Cd3ZnS4 (P-43m), +0.5% biaxial strain in the (001) plane / PET-OMat-S (machine-learned potential) / lowest optical phonon frequency at Γ (imaginary shown as negative): 56.54 cm-1
Al2AsSb (P4/mmm), at 4 GPa / DFT-PBEsol / lowest optical phonon frequency at Γ (imaginary shown as negative): -56.95 cm-1